Calculated properties

Q: What does PBE0-D3(BJ)//ωB97X-D3(BJ) give for the electron-induced loss of a singly charged hydrogen cation from gas-phase SnH2(AsH3) leaving neutral SnH(AsH3) and 2 free electrons (remark: not checked against measurements)?
A: The reaction threshold energy from thermochemistry at 0 K is 16.21 eV.

Task: estimate the r2SCAN+rVV10 result for Hf0.5Zr0.5O2, tetragonal, S.G. P42/nmc, 6.25% of cation sites occupied by Ge (lattice-matched to the polar phase's (001) plane under -1% biaxial strain, own minimum-energy orientation, cation disorder from a single Hf15Zr15Ge2O64 SQS).
Answer: effective coordination number of germanium 4.0, average bond distance of Ge to its bonded neighbors 1.789 Å, effective coordination number of hafnium 6.3, average bond distance of Hf to its bonded neighbors 2.114 Å, effective coordination number of zirconium 6.6 and average bond distance of Zr to its bonded neighbors 2.137 Å